With LC-ωPBE, we obtain for orthorhombic KNbO$_{3}$ a calculated maximum gap around the Fermi energy of 8.747 eV and a calculated HOMO-LUMO energy gap ΔE$_{HL}$ of 8.747 eV.